Calculated properties

## InP (indium phosphide), (100)-oriented slab, thickness ≈ 14 Å
GGA-PBEsol results
VBM depth below vacuum: 5.28 eV

## PbCr$_{2}$Tl$_{2}$O$_{8}$ (No. 166), cobalt atom occupying a chromium lattice site (Co$_\text{Cr}$), 1 of 4 replaced
r2SCAN+rVV10 results
substitution energy: 6.08 eV

## Y8Bi2Te3S3 (C2/m)
r2SCAN meta-GGA results
crystal density: 6.166 g/cm^3
avg. NN distance r$_{NN}$: 2.901 Å
lattice parameter along the a axis: 14.71 Å
cell parameter along the b axis: 8.496 Å
cell length c: 8.478 Å
conventional unit cell angle β: 125.2 deg

## Pb2AlTaO6 (R-3), Ge substituting for Al, 1 in 4
GGA-PBEsol results
lattice parameter along the a axis: 5.543 Å
cell length c: 13.59 Å
average bond length at the dopant site (6 nearest neighbors): 1.909 Å
volume change per atom: 0.560 %

## SnMg$_{2}$SiN$_{4}$ (No. 4), arsenic atom occupying a nitrogen lattice site (As$_\text{N}$) (site 4 of 4), 1 of 16 replaced
HSE06 hybrid DFT results
lattice parameter along the a axis: 5.674 Å
cell parameter along the b axis: 5.199 Å
cell length c: 6.856 Å
mean dopant–nearest-neighbour distance: 2.260 Å
volume change per atom: 4.776 %

## NiTi$_{2}$ZrSi$_{4}$ (No. 6), neutral vacant zirconium site (Va$_\text{Zr}$), 32-atom supercell, referenced to the pure elements
DFT-LDA results
remark: doubtful: it includes the strain energy of another functional's geometry
formation energy: 3.46 eV

## FeCs$_{4}$O$_{3}$ (No. 2), gold atom occupying an iron lattice site (Au$_\text{Fe}$), 1 of 4 replaced
RS-DDH results
computed max. energy gap near E$_{F}$: 2.271 eV
computed HOMO-LUMO energy gap ΔE$_{HL}$: 2.271 eV
cell spin magnetic moment: 11 μ_B
largest atomic spin magnetic moment: 3.568 μ_B

## Sc$_{5}$SiTe$_{4}$ (100) (No. 87), 4.5 Å thin film
r2SCAN meta-GGA results
avg. NN distance r$_{NN}$: 2.761 Å
film thickness (nucleus to nucleus): 4.199 Å
minimum distance between any two atoms: 2.663 Å

## CoLa$_{2}$Ba (No. 160)
HSE06 hybrid DFT results
N(E) within ~0.2 eV of E$_{F}$: 0.807 states/eV per atom
mean Fermi velocity ⟨v$_{F}$⟩: 3.691 10⁵ m/s

## NaCl-type americium phosphide
SCAN+rVV10 results
magnetization M: 3.00 μ_B/atom

## Ti$_{3}$NSe (No. 63), sulfur atom occupying a selenium lattice site (S$_\text{Se}$), 1 of 6 replaced
MS-PBEl results
remark: doubtful: it includes the strain energy of another functional's geometry
substitution energy: -0.60 eV

## AuCu5Sn6 (R-3), (11-20) surface, 10.8 Å film
vdW-DF-cx results
remark: doubtful: it includes the strain energy of another functional's geometry
surface energy: 1.16 J m-2

## TaRb$_{2}$Cl$_{6}$ (No. 225)
PET-MAD-S 1.6 (machine-learned potential) results
Voigt–Reuss–Hill shear modulus: 8.31 GPa
Hill-averaged Young's modulus: 20.92 GPa
C11: 21.79 GPa
C12: 10.83 GPa
C44: 10.98 GPa
polycrystalline Poisson's ratio ν (Hill average): 0.259

## RbO$_{8}$ (No. 12)
GGA-PBEsol results
N(E) within ~0.2 eV of E$_{F}$: 0.397 states/eV per atom

## NiTiZrHf (No. 139)
MS1 results
N(E) within ~0.4 eV of E$_{F}$: 1.058 states/eV per atom

## HgB$_{2}$C$_{8}$N$_{8}$ (No. 164), two-dimensional structure, 2L
MACE-MPA-0+D3(BJ) (machine-learned potential) results
cleavage energy E$_{cl}$: 0.51 J m-2